Calculated properties

crystal & space group & functional & G [GPa] & Young's modulus of elasticity [GPa] \\
\hline
orthorhombic Al2InSb3 & Amm2 & r²SCAN+rVV10 & 24 & 61 \\
LaSmTa2O8 & P2 & r2SCAN & 69 & 180 \\
Rb4FeCrO8 & Cm & r²SCAN+U & 9 & 25 \\
monoclinic LiGe3As3 & C2/m & r²SCAN+rVV10 & 20 & 48 \\